Computed values

At the revTPSS level, an ultrathin sheet of HfNBr (hafnium nitride bromide) (+2% biaxial strain in its plane) shows a CBM depth below vacuum of 4.3 eV.
At the PBE+D3(BJ) level, a sheet of AsI3 (+1% biaxial strain in its plane) shows a CBM depth below vacuum of 4.0 eV.
According to HSE06@PBE, an ultrathin sheet of Sb2S3 (antimony(III) sulfide) has a CBM depth below vacuum of 4.9 eV.
At the HSE06 hybrid DFT level, an ultrathin sheet of PbSe (lead monoselenide) (-0.5% uniaxial strain in its plane, at right angles to a shortest lattice vector) shows a CBM depth below vacuum of 3.0 eV.
According to HSE06 hybrid DFT, an ultrathin sheet of SnSc2Se2Te2 (remark: doubtful) has a CBM depth below vacuum of 4.8 eV.
According to rSCAN, a sheet of InSe (+1.2% biaxial strain in its plane) has a CBM depth below vacuum of 4.6 eV.
At the PBE0@PBE level, a sheet of Bi2S3 (+2% biaxial strain in its plane) shows a CBM depth below vacuum of 5.1 eV.
According to rev-vdW-DF2, an ultrathin sheet of GeSb2SeTe3 (remark: doubtful) has a CBM depth below vacuum of 5.3 eV.